DFT results

bilayer van der Waals heterostructure of MgCl<sub>2</sub> on HfS<sub>2</sub> in the antiparallel AbC BaC configuration, sites labeled bottom to top, uppercase for anions and lowercase for cations, strained to the same lattice parameter by HSE06 on r2SCAN+rVV10 geometries (remark: not checked against measurements) => computed band gap 2.07 eV